First-principles data

SCAN run on W2MoSi6 (space group C222), (001) surface, 6.6 Å film (remark: doubtful: it includes the strain energy of another functional's geometry) finished: surface energy = 2.29 J m-2
r2SCAN meta-GGA run on rhombohedral MgSiTe₃ (space group R3m, No. 160) (remark: doubtful: the k-mesh, or the interpolation on it, may be too coarse) finished: near-Fermi-level density of states (DOS, window half-width ≈ 0.2 eV) = 0.442 states/eV per atom
PET-OMat-S (machine-learned potential) run on (001)-oriented rock-salt SnTe surface, 15.7 Å thick layer finished: surface energy = 0.15 J m-2
HSE06 hybrid DFT run on GeC (space group P63/mmc) finished: calculated smallest valence-to-conduction band gap at the same k-point = 1.123 eV
PET-OMAD-S (machine-learned potential) run on hexagonal Ta₆AlSiC₄ (space group P6̄m2, No. 187), As_Si defect, on 1 of 4 sublattice sites finished: substitution energy E_sub = 0.25 eV
PBEsol+SOC run on fluorite-type PtAl2 (space group Fm-3m), (111) surface, 3.4 Å film (remark: doubtful: it includes the strain energy of another functional's geometry) finished: surface energy = 1.27 J m-2
r2SCAN+SOC run on tetragonal ordered Hf₀.₅Ti₀.₅Ga₂ (space group I4̄m2, No. 119), In_Ga defect (next to 6 Ga, 2 Hf and 4 Ti), on 1 of 16 sublattice sites finished: near-Fermi-level density of states (DOS, window half-width ≈ 0.4 eV) = 0.336 states/eV per atom
r2SCAN meta-GGA run on Lu2Zn17 (space group R-3m) finished: ΔHf = -0.24 eV per atom
r2SCAN meta-GGA run on B20 RhGe (space group P213), (001) surface, 9.7 Å film finished: near-Fermi-level density of states (DOS, window half-width ≈ 0.2 eV) = 0.505 states/eV per atom
MS2 run on monoclinic TaNbCN (space group Pm, No. 6), O_C defect (next to 2 Nb and 4 Ta), 25% O substitution finished: near-Fermi-level density of states (DOS, window half-width ≈ 0.4 eV) = 0.351 states/eV per atom
PBEsol+D3 run on (112̄0)-oriented rhombohedral Cd₃Hg₂S₄Se surface (space group R3m, No. 160), 6.4 Å thick layer finished: ionization potential (IP) = 5.59 eV
PET-OMat-S (machine-learned potential) run on CoI2 (space group P-3m1), sheet, 1 layer (remark: doubtful: it includes the strain energy of another functional's geometry) finished: ΔHf = -0.14 eV per atom
DFT (PBE) run on (010)-oriented monoclinic ordered MgSe₀.₂₅Te₀.₇₅ surface (space group Cm, No. 8), 4.5 Å thick layer finished: average nearest-neighbor distance ⟨dNN⟩ = 2.635 Å, film thickness (nucleus to nucleus) = 3.111 Å, smallest interatomic separation = 2.522 Å
LDA (VWN) run on (111)-oriented L12 MnPt₃ surface, 9.1 Å thick layer (remark: doubtful: it includes the strain energy of another functional's geometry) finished: surface energy = 2.22 J m-2
DFT (PBE) run on face-centered cubic Ru, Cᵢ⁰ defect, periodic cell with 27 atoms finished: near-Fermi-level density of states (DOS, window half-width ≈ 0.4 eV) = 1.014 states/eV per atom
PET-OMAD-S (machine-learned potential) run on rock-salt ScN (space group Fm-3m), (001) surface, 11.2 Å film finished: surface energy = 1.36 J m-2
DFT (PBEsol) run on (100)-oriented rutile CoF₂ surface, 4.6 Å thick layer finished: surface energy = 0.66 J m-2
rSCAN run on (101̄0)-oriented wurtzite AlP surface (space group P6₃mc, No. 186), 13.5 Å thick layer (remark: doubtful: it includes the strain energy of another functional's geometry) finished: surface energy = 0.91 J m-2
PET-OMAD-S (machine-learned potential) run on orthorhombic scandium aluminum gallium nitride (Sc₆AlGa₃N₁₀) (space group Amm2, No. 38) finished: ΔHf = -1.37 eV per atom
WC run on tetragonal In-Bi compound InBi (space group P4/nmm, No. 129), Sn_Bi defect, 6.25% Sn substitution finished: near-Fermi-level density of states (DOS, window half-width ≈ 0.4 eV) = 0.395 states/eV per atom
DFT (PBE) run on MoTaO4 (space group P-421m) finished: ΔHf = -2.28 eV per atom
r2SCAN meta-GGA run on (110)-oriented beta1-NiZn surface (space group P4/mmm, No. 123), 9.4 Å thick layer finished: near-Fermi-level density of states (DOS, window half-width ≈ 0.2 eV) = 0.451 states/eV per atom
DFT-LDA run on trigonal Zn₃SSeTe (space group P3m1, No. 156), P_Se defect, on 1 of 4 sublattice sites finished: calculated max. energy gap near EF = 0.811 eV, calculated HOMO-LUMO gap = 0.000 eV
DFT (PBEsol) run on ZnCo3Br8, sheet finished: maximum local spin moment = 2.375 Bohr magnetons
DFT (PBE) run on monoclinic W₃MoTe₇Se (space group Pm, No. 6), 2D slab, thickness of 2 layers finished: work function = 4.31 eV
CHGNet 0.3.0 (machine-learned potential) run on orthorhombic Ti-Al compound TiAl₄ (space group Immm, No. 71) finished: volume = 16.1 A^3/atom
r2SCAN meta-GGA run on rhombohedral aluminum sulfide (Al₂S₃) (space group R3̄c, No. 167), (0001) surface, 8.2 Å thick layer finished: ionization potential (IP) = 7.37 eV
DFT (PBE) run on tetragonal manganese tin germanide (MnSnGe) (space group P4/nmm, No. 129) (remark: not the ground state) finished: near-Fermi-level density of states (DOS, window half-width ≈ 0.2 eV) = 0.727 states/eV per atom, spin polarisation near the Fermi level = -35.57 %, maximum local spin moment = 2.790 Bohr magnetons
LAK run on wurtzite BP (space group P63mc), (11-20) surface, 8.0 Å film finished: electron affinity χ = 4.51 eV
DFT (PBEsol) run on trigonal manganese niobium arsenide (MnNbAs₂) (space group P3̄m1, No. 164), (112̄0) surface, 3.4 Å thick layer finished: average nearest-neighbor distance ⟨dNN⟩ = 2.475 Å, film thickness (nucleus to nucleus) = 2.495 Å, smallest interatomic separation = 2.460 Å
HSE06@PBE run on Ga2Al3NP4 (space group Cm), (010) surface, 3.7 Å film finished: electron affinity χ = 3.24 eV
DFT (PBEsol) run on (001)-oriented orthorhombic Al-Cu compound Al₂Cu surface (space group Immm, No. 71), 12.4 Å thick layer finished: work function = 4.03 eV